When La₅RhGa₂ (space group Pbam) is calculated with DFT-r2SCAN, the lanthanum 5d occupation number per atom is 2.1, the La 5d-band center vs. EF (occupied states) is -1.48 eV, the lanthanum 4f occupation number per atom is 0.1, the La 4f-band center vs. EF (occupied states) is -1.33 eV, the rhodium 4d occupation number per atom is 8.2 and the Rh 4d-band center vs. EF (occupied states) is -2.90 eV. When WPd₂Cu (space group P4/mmm) is calculated with DFT-r2SCAN, the tungsten 5d occupation number per atom is 4.9, the W 5d-band center vs. EF (occupied states) is -2.93 eV, the palladium 4d occupation number per atom is 9.2, the Pd 4d-band center vs. EF (occupied states) is -3.55 eV, the copper 3d occupation number per atom is 9.8 and the Cu 3d-band center vs. EF (occupied states) is -2.24 eV. We ran DFT-r2SCAN on CaFe2Al9 (space group P6/mmm) and found that its iron 3d occupation number per atom is 7.2, its Fe 3d-band center vs. EF (occupied states) is -2.04 eV, its aluminum 3p occupation number per atom is 2.2 and its Al 3p-band center vs. EF (occupied states) is -3.56 eV. We ran DFT-r2SCAN on Ca₂Pt₅Ag₅ (space group Pmmm) and found that its platinum 5d occupation number per atom is 9.2, its Pt 5d-band center vs. EF (occupied states) is -2.78 eV, its silver 4d occupation number per atom is 9.8 and its Ag 4d-band center vs. EF (occupied states) is -4.90 eV. We ran r²SCAN+rVV10 on La₂MgSb₄ (space group P4̄m2) and found that its lanthanum 5d occupation number per atom is 2.1, its La 5d-band center vs. EF (occupied states) is -2.13 eV, its lanthanum 4f occupation number per atom is 0.2, its La 4f-band center vs. EF (occupied states) is -1.07 eV, its antimony 5s occupation number per atom is 1.6 and its Sb 5s-band center vs. EF (occupied states) is -8.68 eV. We ran DFT-r2SCAN on Ca₈Ir₂In (space group C2) and found that its iridium 5d occupation number per atom is 8.9, its Ir 5d-band center vs. EF (occupied states) is -1.92 eV, its indium 5s occupation number per atom is 1.7, its In 5s-band center vs. EF (occupied states) is -5.39 eV, its indium 5p occupation number per atom is 3.5 and its In 5p-band center vs. EF (occupied states) is -1.30 eV. We ran r²SCAN+rVV10 on K₂Tl₂P₂S₆ (space group C2/m) and found that its potassium 3p occupation number per atom is 6.0, its DOS-weighted average of E − E_VBM over occupied K 3p states is -13.22 eV, its thallium 6s occupation number per atom is 1.8, its DOS-weighted average of E − E_VBM over occupied Tl 6s states is -4.13 eV, its thallium 6p occupation number per atom is 1.0 and its phosphorus 3p occupation number per atom is 2.9. When Y₆Ni₂In (space group Immm) is calculated with DFT-r2SCAN, the indium 5p occupation number per atom is 2.6 and the In 5p-band center vs. EF (occupied states) is -1.72 eV. We ran r²SCAN+rVV10 on C₁₃H₁₄N₄OS (space group P2₁) and found that its carbon 2p occupation number per atom is 2.7, its DOS-weighted average of E − E_VBM over occupied C 2p states is -5.38 eV, its hydrogen 1s occupation number per atom is 0.7, its DOS-weighted average of E − E_VBM over occupied H 1s states is -5.86 eV, its oxygen 2p occupation number per atom is 4.7 and its DOS-weighted average of E − E_VBM over occupied O 2p states is -3.17 eV. We ran r²SCAN+rVV10 on C11H16N4O5 (space group P21) and found that its nitrogen 2p occupation number per atom is 3.8 and its DOS-weighted average of E − E_VBM over occupied N 2p states is -5.76 eV. When Au₆Zn₁₂Ga (space group R3̄) is calculated with DFT-r2SCAN, the gold 5d occupation number per atom is 9.7, the Au 5d-band center vs. EF (occupied states) is -5.37 eV, the zinc 3d occupation number per atom is 10, the Zn 3d-band center vs. EF (occupied states) is -7.78 eV, the gallium 4s occupation number per atom is 1.5 and the Ga 4s-band center vs. EF (occupied states) is -6.73 eV. We ran r²SCAN+U on Ni₃OF₅ (space group P2₁) and found that its nickel 3d occupation number per atom is 8.1, its DOS-weighted average of E − E_VBM over occupied Ni 3d states is -2.47 eV, its oxygen 2p occupation number per atom is 4.8, its DOS-weighted average of E − E_VBM over occupied O 2p states is -3.02 eV, its fluorine 2p occupation number per atom is 5.7 and its DOS-weighted average of E − E_VBM over occupied F 2p states is -3.84 eV. When KCdSb (space group P4/nmm) is calculated with r²SCAN+rVV10, the antimony 5p occupation number per atom is 4.6 and the DOS-weighted average of E − E_VBM over occupied Sb 5p states is -1.98 eV. When Na2MnCrTe4 (space group P2/m) is calculated with r²SCAN+rVV10, the tellurium 5p occupation number per atom is 4.8 and the Te 5p-band center vs. EF (occupied states) is -2.68 eV. We ran r²SCAN+rVV10 on TaIrTe4 (space group Cm) and found that its iridium 5d occupation number per atom is 8.0, its Ir 5d-band center vs. EF (occupied states) is -3.55 eV, its tantalum 5d occupation number per atom is 4.0, its Ta 5d-band center vs. EF (occupied states) is -3.12 eV, its tellurium 5s occupation number per atom is 1.8 and its Te 5s-band center vs. EF (occupied states) is -11.78 eV. When CaMgBiI (space group R-3m) is calculated with r²SCAN+rVV10, the bismuth 6s occupation number per atom is 1.8, the DOS-weighted average of E − E_VBM over occupied Bi 6s states is -10.39 eV, the bismuth 6p occupation number per atom is 5.0, the DOS-weighted average of E − E_VBM over occupied Bi 6p states is -1.78 eV, the iodine 5p occupation number per atom is 5.7 and the DOS-weighted average of E − E_VBM over occupied I 5p states is -3.00 eV. We ran DFT-r2SCAN on Y₂In₃Ga₂ (space group Cmmm) and found that its yttrium 4d occupation number per atom is 2.1, its Y 4d-band center vs. EF (occupied states) is -1.90 eV, its indium 5s occupation number per atom is 1.1, its In 5s-band center vs. EF (occupied states) is -5.28 eV, its indium 5p occupation number per atom is 1.9 and its In 5p-band center vs. EF (occupied states) is -2.90 eV. When SrPtO₃ (space group Pnma) is calculated with DFT-r2SCAN, the platinum 5d occupation number per atom is 7.7, the DOS-weighted average of E − E_VBM over occupied Pt 5d states is -3.97 eV, the oxygen 2p occupation number per atom is 5.0 and the DOS-weighted average of E − E_VBM over occupied O 2p states is -3.24 eV. When Mn₂Pd₈Te (space group Immm) is calculated with DFT-r2SCAN, the tellurium 5p occupation number per atom is 3.9 and the Te 5p-band center vs. EF (occupied states) is -5.44 eV. We ran r²SCAN+rVV10 on C₁₇H₁₃N₃O (space group P1̄) and found that its nitrogen 2p occupation number per atom is 3.6 and its DOS-weighted average of E − E_VBM over occupied N 2p states is -4.60 eV. We ran r²SCAN+U+rVV10 on VO(HPO₄)·4H₂O (space group P1̄) and found that its vanadium 3d occupation number per atom is 3.0, its DOS-weighted average of E − E_VBM over occupied V 3d states is -3.25 eV, its hydrogen 1s occupation number per atom is 0.4, its DOS-weighted average of E − E_VBM over occupied H 1s states is -8.38 eV, its phosphorus 3p occupation number per atom is 1.1 and its DOS-weighted average of E − E_VBM over occupied P 3p states is -6.76 eV. We ran r²SCAN+rVV10 on C₄H₁₆In₂N₂Sb₂Se₇ (space group C2/c) and found that its carbon 2p occupation number per atom is 3.1, its DOS-weighted average of E − E_VBM over occupied C 2p states is -6.07 eV, its selenium 4p occupation number per atom is 4.6 and its DOS-weighted average of E − E_VBM over occupied Se 4p states is -1.65 eV. When CaRh2O4 (space group Pnma) is calculated with DFT-r2SCAN, the rhodium 4d occupation number per atom is 7.3, the DOS-weighted average of E − E_VBM over occupied Rh 4d states is -2.62 eV, the oxygen 2p occupation number per atom is 5.0 and the DOS-weighted average of E − E_VBM over occupied O 2p states is -4.64 eV. When BaLaCuTeSe₂ (space group Cmcm) is calculated with r²SCAN+rVV10, the barium 5p occupation number per atom is 6.0, the DOS-weighted average of E − E_VBM over occupied Ba 5p states is -13.20 eV, the lanthanum 5d occupation number per atom is 1.9, the lanthanum 4f occupation number per atom is 0.2, the DOS-weighted average of E − E_VBM over occupied La 4f states is -1.38 eV and the copper 3d occupation number per atom is 9.8.